Computed values

- TiTa3Nb2 (Cmmm), (131) surface: r²SCAN surface energy 2.3 J/m^2
- cubic perovskite potassium bismuthate(310) (Pm-3m): r2SCAN+rVV10 surface energy 1.1 J/m^2